Calculations on Mg3AgIn4 [C2/m, no. 12] with r2SCAN yield a calculated band gap of 0.00 eV.
Calculations on C12H20N2O2 [P-1, no. 2] with r2SCAN+rVV10 yield an electron density of states mass of 8.0 m_e, an effective density of conduction states at 300 K of 5.7e+20 per cm³, a distance to the next conduction band of 0.08 eV, a hole mass of 3.8 m_e, a hole density of states mass of 3.9 m_e and an effective density of valence states at 300 K of 2e+20 per cm³.